- Cu in Fm-3m, C-O pair (interstitial C and interstitial O), 108-site supercell: PBEsol on rescaled r²SCAN geometries (remark: not checked against measurements; may not be converged with the k-mesh; only an order of magnitude, with no vibrational entropy) equilibrium log₁₀[c_pair/(c1 c2)] in dilute solution at 100 °C (c1 and c2 for unpaired atoms, all concentrations per host atom) 2.2, equilibrium log₁₀[c_pair/(c1 c2)] in dilute solution at 400 °C (c1 and c2 for unpaired atoms, all concentrations per host atom) 1.8